Computed values

With HSE06+D3, we obtain for bismuthinite (Bi2S3) (under +2.4% shear between [010] and [100]) (remark: without LO-TO splitting) a highest optical phonon frequency at Γ of 315 cm-1.
With PBEsol, we obtain for monoclinic AlZn3Ca2 in Cm (remark: without LO-TO splitting) a highest optical phonon frequency at Γ of 275 cm-1.
Calculations on triclinic TeSe3O in P1 ((010)-plane biaxial strain: +1%) with HSE06 (remark: without LO-TO splitting) yield a highest optical phonon frequency at Γ of 752 cm-1.
Calculations on Ca2Cu4Te3Se in Cm (at 1.5 GPa) with PBEsol (remark: without LO-TO splitting) yield a highest optical phonon frequency at Γ of 215 cm-1.
With r²SCAN, we obtain for tetragonal Ga3CuSb2Te2 in P-4m2 (remark: without LO-TO splitting) a highest optical phonon frequency at Γ of 229 cm-1.
Calculations on rutile SnO2 in P42/mnm (-0.8% uniaxial deformation along [110]) with AM05 (remark: without LO-TO splitting) yield a highest optical phonon frequency at Γ of 737 cm-1. Measurements on unstrained SnO2 (rutile, P42/mnm) find a highest zone-centre phonon of 782 cm⁻¹ (single crystal, B2g, Raman active).
Calculations on NbMo5 in Cmmm with HSE06 (remark: without LO-TO splitting) yield a highest optical phonon frequency at Γ of 278 cm-1.
With HSE06, we obtain for SrGeSb2O8 in C2/m (remark: without LO-TO splitting) a highest optical phonon frequency at Γ of 856 cm-1.
With PBEsol, we obtain for monoclinic Zn2Ag4CaSr5 in C2/m (at 8 gigapascals) (remark: without LO-TO splitting) a highest optical phonon frequency at Γ of 207 cm-1.
With PBEsol, we obtain for trigonal AlCo2Si2 in P-3m1 ((10-10) plane strained biaxially by +1.5%, remaining dimensions unchanged) (remark: without LO-TO splitting) a highest optical phonon frequency at Γ of 405 cm-1.
Calculations on La3As2S in P-3m1 with MACE-MPA-0 (machine-learned potential) (remark: without LO-TO splitting) yield a highest optical phonon frequency at Γ of 212 cm-1.
Calculations on tetragonal InTiSc2O in P4/mmm with HSE06 (remark: without LO-TO splitting) yield a highest optical phonon frequency at Γ of 536 cm-1.
Calculations on rhombohedral BaSiF6 in R-3m (+1% uniaxial deformation along [0001]) with LDA (remark: without LO-TO splitting) yield a highest optical phonon frequency at Γ of 726 cm-1.
Calculations on Mg2Y2LuIn in P-3m1 (+0.75% biaxial strain in the (0001) plane) with PET-OMAD-S (machine-learned potential) (remark: without LO-TO splitting) yield a highest optical phonon frequency at Γ of 231 cm-1.
Calculations on tetragonal PdLaGe2Si in I4mm ((100)-plane biaxial strain: -2%) with PBEsol (remark: without LO-TO splitting) yield a highest optical phonon frequency at Γ of 359 cm-1.
With HISS, we obtain for cubic Co7Ir in Fm-3m (remark: without LO-TO splitting) a highest optical phonon frequency at Γ of 307 cm-1.